Computed values

compound; symmetry; system; functional; remark; magnetic moment [μB/atom]
O4 Ti1 V1; I4₁md; -; r2SCAN+D3(BJ); -; 0.2
Ni4 O5 Zn1; -; film with its surfaces parallel to the (001) planes, about 7 Å thick ({110} on the underlying cubic axes), with Mn for the outermost Ni; r²SCAN; -; 1.4
A-type Tb₂O₃; -; -; PBEsol+U; -; 2.4
C1 V3; Pmmn; (100) surface, 8.3 Å film; r2SCAN+D3(BJ); -; 0.2
Fe1 Mn1 S3; P2₁/m; (100) surface, 11.1 Å film; GGA-PBEsol; -; 0.6
FeNi2; I4/mmm; (110) surface, 7.0 Å film; r2SCAN+rVV10; -; 1.5
La1 O6 Rh2; P-31m; -; GGA-PBEsol; -; 0.3
Co1 Cu6 Ni4 Ru1; Cm; -; HSE12s; doubtful; 0.6
Mn6 Nb1 Ta3 Ti2; I4mm; -; GGA-PBEsol; doubtful; 0.0
Co6 Fe1 Ga3; P2₁/m; (010) surface, 6.0 Å film; vdW-DF-cx; -; 1.0
Au3 V1; Pm-3m; -; r²SCAN; -; 0.9
Co4 Ni1 V1; C2/m; -; GGA-PBEsol; doubtful; 0.7